tetragonal Ti$_5$Ir$_3$ [P4/mmm]
functional: r²SCAN
states at Fermi level with spin-orbit coupling: 0.58 per eV per atom
cohesive energy with spin-orbit coupling: 6.10 eV/atom

r-boron nitride
functional: r2SCAN + SOC
valence spin splitting: 0.00 meV
conduction spin splitting: 0.00 meV

trirutile V$_2$WO$_6$
functional: r2SCAN+U
mean Bader charge (V): 2.01 e
mean Bader charge (W): 3.23 e
mean Bader charge (O): -1.21 e

rhombohedral Ag$_2$F$_3$ [R$\bar{3}$c]
functional: r²SCAN
plasma frequency: 1.67 eV
rms Fermi velocity: 1.65 ×10⁵ m/s
resistivity times mean free path: 31.0 ×10⁻¹⁶ Ω m²
lowest plasma frequency: 1.55 eV
highest plasma frequency: 1.73 eV
resistivity times mean free path along best axis: 28.6 ×10⁻¹⁶ Ω m²

hexagonal Li$_6$BeO$_4$ [P6$_3$mc]
functional: r²SCAN
volume: 8 Å³/atom

cubic Cs$_3$Cd$_4$F$_{12}$ [Im$\bar{3}$m]
functional: r²SCAN
nearest neighbours (Cd–F): 2.21 Å
nearest neighbours (Cs–F): 3.05 Å

YAgGe2 [P21/m]
functional: r²SCAN
electrons per atom (filled shells, Ge 4p): 3.0
band centre from the Fermi level (filled shells, Ge 4p): -3.72 eV

trigonal PaTiI$_6$ [P$\bar{3}$1m]
functional: r2SCAN+U+rVV10 shifted to the HSE06 gap
calculated onset above band gap: 0.13 eV
onset of direct absorption at 10 per μm: 3.09 eV
direct absorption at 589 nm: 0.00 per μm
efficiency of an ideal solar cell 0.5 μm thick by direct absorption: 9.8 %

Sr2Ru2GeN [Immm]
functional: r²SCAN
field gradient Vzz (Sr): -5.81 ×10²¹ V/m²
field gradient's asymmetry (Sr): 0.11
quadrupole coupling size (Sr): 42.8 MHz
highest NQR line (Sr): 7.13 MHz
field gradient Vzz (Ru): -14.5 ×10²¹ V/m²
field gradient's asymmetry (Ru): 0.50

tetragonal Sr$_2$MgAu$_3$In$_4$ [P$\bar{4}$m2]
functional: r²SCAN
permittivity at 633 nm (ε1): -10
permittivity at 633 nm (ε2): 15

monoclinic RbTl$_3$Pu$_2$Se$_6$ [C2/m]
functional: HSE
calculated band gap: 0.0 eV

monoclinic Y$_2$Pd$_2$Cu$_3$ [C2/m]
functional: r²SCAN
elastic constant (C11): 165 GPa
elastic constant (C12): 81.5 GPa
elastic constant (C13): 73.8 GPa
elastic constant (C22): 161 GPa
elastic constant (C23): 102 GPa
elastic constant (C33): 140 GPa

rhombohedral KFe$_3$Cl$_{12}$ [R3c]
functional: r2SCAN+U+rVV10
mean Bader charge (K): 0.87 e
mean Bader charge (Fe): 1.59 e
mean Bader charge (Cl): -0.47 e

cubic Cs$_2$CaSnCl$_6$ [Fm$\bar{3}$m]
functional: r2SCAN+rVV10
band centre from the valence band top (filled shells, Cl 3p): -2.50 eV

MoCoSr2O6 [P-1]
functional: HSE
calculated least direct gap: 2.59 eV

monoclinic Ca$_2$Mg$_2$Zn [C2/c]
functional: r²SCAN
colour CIELAB (L*): 89
colour CIELAB (a*): 0.00
colour CIELAB (b*): 4
colour CIELAB (C*): 4

tetragonal CsLi$_2$Ca$_2$Br$_7$ [I4/mmm]
functional: r2SCAN+rVV10
mean Bader basin volume (Cs): 41.6 Å³
mean Bader basin volume (Li): 4.1 Å³
mean Bader basin volume (Ca): 13.1 Å³
mean Bader basin volume (Br): 40.3 Å³

monoclinic BaZnAs [C2/m]
functional: r2SCAN+rVV10
absorption of a small sphere in water (400 to 700 nm): 9.3 μm²/μm³
absorption of a small sphere in water (700 to 1350 nm): 2.7 μm²/μm³

orthorhombic Y$_2$PdGe [Amm2]
functional: r²SCAN
unscreened plasma energy of free electrons: 2.84 eV
least unscreened plasma energy over polarisations: 1.48 eV
lowest plasmon: 13.67 eV
sunlight absorbed by an opaque piece: 48 %
daylight through a 10 nm film: 28 %
width of hyperbolic range: 0.11 eV

orthorhombic Y$_2$Rh$_4$Ge$_3$ [Cmce]
functional: r²SCAN
nearest neighbours (Rh–Ge): 2.49 Å
nearest neighbours (Y–Rh): 2.89 Å

cubic Ba$_2$ScIrO$_6$ [Fm$\bar{3}$m]
functional: r²SCAN
magnetisation: 0.17 T
spin polarisation at Fermi level: -100 %

kukharenkoite Ba$_2$Ce(CO$_3$)$_3$F
functional: r2SCAN+U
energy above hull: 0.0 meV/atom
density: 4.71 g/cm³
lab value: density 4.7 g/cm³ (kukharenkoite-(Ce))

Ce8C3O4N [R-3m]
functional: r²SCAN
nearest neighbours (Ce–C): 2.55 Å
nearest neighbours (Ce–N): 2.55 Å
nearest neighbours (Ce–O): 2.56 Å

hexagonal Y$_3$CrAl$_3$Si$_2$ [P$\bar{6}$2m]
functional: r²SCAN
elastic constant (C11): 169 GPa
elastic constant (C12): 39.7 GPa
elastic constant (C13): 56.5 GPa
elastic constant (C33): 178 GPa
elastic constant (C44): 91.5 GPa